First-principles data

Ti2W2N3 (#139), neutral W vacancy (V_W), relative to the pure elements, supercell of 35 atoms by HSE06 (remark: doubtful: it includes the strain energy of another functional's geometry) -> formation energy E_f 0.74 eV
WMo2Te6 (#187), neutral Te vacancy (V_Te) (site 1 of 3), relative to the pure elements, supercell of 36 atoms by optB88-vdW (remark: doubtful: it includes the strain energy of another functional's geometry) -> formation energy E_f 2.65 eV
MoNi14Ga (#123), neutral Ni vacancy (V_Ni) (site 1 of 5), relative to the pure elements, supercell of 32 atoms by PBEsol -> formation energy E_f 1.49 eV
Hf3TaN4 (#25), neutral Ta vacancy (V_Ta), relative to the pure elements, supercell of 32 atoms by AM05 (remark: doubtful: it includes the strain energy of another functional's geometry) -> formation energy E_f 2.68 eV
HfGeSi2O8 (Immm), neutral Si-on-Hf antisite, 48-atom cell, from the pure elements by PBEsol -> formation energy E_f 1.50 eV
Ga5AlN4P2 (P3), neutral N vacancy (next to 1 Al and 3 Ga), 36-atom cell, from the pure elements by rMS-RPBEl (remark: doubtful: it includes the strain energy of another functional's geometry) -> formation energy E_f 2.64 eV
Ti2PdSi2 (#127), neutral Pd-on-Ti antisite defect (Pd_Ti), relative to the pure elements, supercell of 30 atoms by HSE06 (remark: doubtful: it includes the strain energy of another functional's geometry) -> formation energy E_f 1.00 eV
Ag5Al (#59), neutral Ag vacancy (V_Ag) (site 1 of 3), 24-site supercell, μ_Al at the Al-rich limit by PBEsol -> formation energy E_f 0.89 eV
ordered Ta0.8Nb0.2 (#87), neutral Nb vacancy (V_Nb), 25-site supercell, μ_Nb at the Nb-rich limit by TM (remark: doubtful: it includes the strain energy of another functional's geometry) -> formation energy E_f 3.46 eV
PbCdSn2S4 (#6), neutral S vacancy (V_S) (next to 4 Pb and 2 Sn), relative to the pure elements, supercell of 32 atoms by LAK (remark: doubtful: it includes the strain energy of another functional's geometry) -> formation energy E_f 1.89 eV
ordered Ba0.5Sr0.5SeO3 (#148), neutral H in an interstitial position (H_i), relative to the pure elements, supercell of 30 atoms by r2SCAN+rVV10 -> formation energy E_f 0.48 eV
ScPtZn (#157), neutral Zn vacancy (V_Zn), relative to the pure elements, supercell of 27 atoms by HSE06 (remark: doubtful: it includes the strain energy of another functional's geometry) -> formation energy E_f 1.43 eV
Ca4AuAg2 (#166), neutral Ca vacancy (V_Ca) (5-fold site), relative to the pure elements, supercell of 28 atoms by r2SCAN -> formation energy E_f 1.29 eV
NaBiTi2O6 (bismuth sodium titanate) (#146), neutral Bi-on-Na antisite defect (Bi_Na), relative to the pure elements, supercell of 40 atoms by PET-OMat-S (machine-learned potential) -> formation energy E_f 3.26 eV
SbVO4 (I41md), neutral V-on-Sb antisite, 24-atom cell, from the pure elements by HSE06 (remark: doubtful: it includes the strain energy of another functional's geometry) -> formation energy E_f -2.44 eV
Cs2NaFeBr6 (#139), neutral Br vacancy (V_Br), relative to the pure elements, supercell of 30 atoms by HSE06 (remark: not the ground state; doubtful: it includes the strain energy of another functional's geometry) -> formation energy E_f 1.05 eV
Sr2Au4AgGa3 (#21), neutral Ag-on-Au antisite defect (Ag_Au) (site 1 of 3), relative to the pure elements, supercell of 30 atoms by PET-OMat-S (machine-learned potential) -> formation energy E_f 0.53 eV
NbV4In (#216), neutral In vacancy (Vac_In), relative to the pure elements, supercell of 24 atoms by r2SCAN+rVV10 (remark: doubtful: it includes the strain energy of another functional's geometry) -> formation energy E_f 4.76 eV
Cd6ZnTe7 (#160), neutral Te vacancy (V_Te) (site 7 of 7), relative to the pure elements, supercell of 42 atoms by vdW-DF2 (remark: doubtful: it includes the strain energy of another functional's geometry) -> formation energy E_f 1.08 eV
CaNi4AsP2 (#123), neutral As-on-P antisite defect (As_P), relative to the pure elements, supercell of 32 atoms by r2SCAN -> formation energy E_f 0.57 eV
AuAgIn (I4mm), neutral Ag-on-Au antisite, 27-atom cell, from the pure elements by HSE06 (remark: doubtful: it includes the strain energy of another functional's geometry) -> formation energy E_f 0.27 eV
ordered CdS0.75Se0.25 (#6), neutral Cd vacancy (V_Cd) (site 4 of 4), relative to the pure elements, supercell of 32 atoms by SevenNet-0 (machine-learned potential) -> formation energy E_f 3.11 eV
HfNbInC (P-3m1), neutral C vacancy (next to 6 Nb), 32-atom cell, from the pure elements by PBEsol -> formation energy E_f 3.32 eV
Cs2K2HgAs2 (#166), neutral Cs-on-K antisite defect (Cs_K), relative to the pure elements, supercell of 28 atoms by HSE06 (remark: doubtful: it includes the strain energy of another functional's geometry) -> formation energy E_f 0.07 eV
CsBe2I5 (#5), neutral Cs vacancy (V_Cs), relative to the pure elements, supercell of 32 atoms by PET-OMat-S (machine-learned potential) -> formation energy E_f 3.24 eV
Cs2MoF5 (P4/mmm), neutral F vacancy (5-fold site), 32-atom cell, from the pure elements by PBEsol -> formation energy E_f 5.40 eV
TaNiGe (#189), neutral Ni vacancy (V_Ni), relative to the pure elements, supercell of 27 atoms by r2SCAN-L (remark: doubtful: it includes the strain energy of another functional's geometry) -> formation energy E_f 1.01 eV
UBiTe (#129), neutral Bi-on-U antisite defect (Bi_U), relative to the pure elements, supercell of 24 atoms by PBEsol+D3(BJ)-ATM (remark: doubtful: it includes the strain energy of another functional's geometry) -> formation energy E_f 1.03 eV
SrNb6Sn6 (#191), neutral Nb-on-Sn antisite defect (Nb_Sn) (site 3 of 3), relative to the pure elements, supercell of 26 atoms by PBEsol -> formation energy E_f 2.25 eV
InGa5As5Sb (#6), neutral Ga vacancy (V_Ga) (site 2 of 5), relative to the pure elements, supercell of 24 atoms by SevenNet-l3i5+D3(BJ) (machine-learned potential) -> formation energy E_f 1.97 eV
Ca2CuZn4Ge3 (#115), neutral Ge vacancy (V_Ge) (4-fold site), relative to the pure elements, supercell of 30 atoms by LDA (remark: doubtful: it includes the strain energy of another functional's geometry) -> formation energy E_f 1.49 eV
Ru2Ni5Ge2Si2 (P3m1), neutral Ni vacancy (next to 3 Ge, 5 Ni, 3 Ru and 3 Si), 33-atom cell, from the pure elements by r2SCAN -> formation energy E_f 1.07 eV